Compound  Space group  Theory  net magnetic moment μ [Bohr magnetons per atom]
monoclinic Cs3PuBr6  No. 14  r2SCAN+U  0.50
hexagonal Ba3InTc2O9  No. 194  r2SCAN meta-GGA  0.00
orthorhombic Ag3PdF8  No. 21  r2SCAN meta-GGA  0.08
tetragonal Co2ZnSi  No. 123  r2SCAN meta-GGA  0.00
orthorhombic La2CuSi  No. 38  r2SCAN meta-GGA  0.22
Tl2CrBr4  I4/mmm  r2SCAN+U+rVV10  0.57
RbInCrBr6  P312  r2SCAN+U+rVV10  0.00
tetragonal SrLaMn2O6  No. 121  r2SCAN+U  0.70
monoclinic La6CoNi3  No. 14  r2SCAN meta-GGA  0.00
monoclinic CuSbBO5  No. 15  r2SCAN meta-GGA  0.00
monoclinic Na3Pa2TiSe6  No. 12  r2SCAN meta-GGA  0.00
trigonal Ba3YPd2O9  No. 164  r2SCAN meta-GGA  0.07
cubic Rh2ZrAl  No. 225  r2SCAN meta-GGA  0.00
monoclinic Bi2CoO5  No. 15  r2SCAN+U  0.00
monoclinic Ca2NiPtO6  No. 14  r2SCAN+U  0.00
monoclinic Sc8CoGa2  No. 12  r2SCAN meta-GGA  0.00